An O atom (bonded to 2 In and 2 Zn; to 2 In and 1 Zn without the defect; 2.40 Å from the defect) at interstitial H (charge -1; as H on metal; nearest metals Zn at 1.7 Å, Zn at 1.8 Å, In at 2.2 Å, Zn at 2.5 Å and In at 3.2 Å) in amorphous form of InGaZnO4 was studied in r2SCAN meta-GGA (remark: not checked against measurements; a learned potential made the glass; usually not the lowest form at this charge; without the cell's charged background, about 0.2 eV higher per unit of positive charge; with the core hole its sign may differ), where its ΔE_B(O 1s, initial state) with respect to the pristine-film O average equals 0.03 eV and its O 1s BE shift (initial state only, same atom, defective minus pristine) equals -0.34 eV.